Computed values

titanium nickel antimonide Ti3Ni4Sb4 (No. 121) | HSE06 + SOC | undoped Seebeck coefficient with scattering by density of states (600 K) -241 μV/K | undoped Seebeck coefficient with scattering by density of states (900 K) -222 μV/K
ThGeS (No. 139) | r2SCAN + SOC (remark: The undoped crystal's own electrons and holes change the coefficient by 10 μV/K or more up to 10²¹ per cm³ at 300 K, up to 10²¹ at 600 K and up to 10²¹ at 900 K, and the second set's often at heavier doping and lower temperature too. Those values hang on the overlap, and on giving electrons and holes the same relaxation time. r2SCAN can close a real gap. HSE06 gives these bands no gap) | undoped Seebeck coefficient with scattering by density of states (300 K) 37 μV/K | undoped Seebeck coefficient with scattering by density of states (600 K) 52 μV/K | undoped Seebeck coefficient with scattering by density of states (900 K) 55 μV/K
Sc2Rh5GeB2 (P4/mbm) | HSE06 + SOC | undoped Seebeck coefficient with scattering by density of states (300 K) -3 μV/K | undoped Seebeck coefficient with scattering by density of states (600 K) -10 μV/K | undoped Seebeck coefficient with scattering by density of states (900 K) -18 μV/K
NdZnAsO (P4/nmm) | r2SCAN + SOC (remark: The undoped crystal's own electrons and holes change the coefficient by 10 μV/K or more up to 10¹⁸ per cm³ at 900 K, and the second set's often at heavier doping and lower temperature too. Those values hang on the gap, and on giving electrons and holes the same relaxation time. r2SCAN usually makes a gap too narrow. In the DFT code and without spin-orbit coupling, HSE06 gives these bands a gap of 1.61 eV) | undoped Seebeck coefficient with scattering by density of states (600 K) -794 μV/K | undoped Seebeck coefficient with scattering by density of states (900 K) -546 μV/K
silver cadmium gallium telluride AgCdGaTe3 (No. 8) | r2SCAN + SOC (remark: The undoped crystal's own electrons and holes change the coefficient by 10 μV/K or more up to 10¹⁹ per cm³ at 600 K and up to 10¹⁹ at 900 K, and the second set's often at heavier doping and lower temperature too. Those values, of which some even have their sign reversed, hang on the gap, and on giving electrons and holes the same relaxation time. r2SCAN usually makes a gap too narrow. HSE06 gives these bands a gap of 0.61 eV) | undoped Seebeck coefficient with scattering by density of states (300 K) -388 μV/K | undoped Seebeck coefficient with scattering by density of states (600 K) -196 μV/K | undoped Seebeck coefficient with scattering by density of states (900 K) -134 μV/K
barium platinum germanide BaPtGe (No. 198) | HSE06 + SOC | undoped Seebeck coefficient with scattering by density of states (300 K) -5 μV/K | undoped Seebeck coefficient with scattering by density of states (600 K) -11 μV/K | undoped Seebeck coefficient with scattering by density of states (900 K) -16 μV/K
Ag2CdSiTe3S (No. 8) | HSE06 + SOC | undoped Seebeck coefficient with scattering by density of states (600 K) -937 μV/K | undoped Seebeck coefficient with scattering by density of states (900 K) -623 μV/K
cubic sodium tetraselenophosphate (No. 217) | r2SCAN + SOC | undoped Seebeck coefficient with scattering by density of states (900 K) -740 μV/K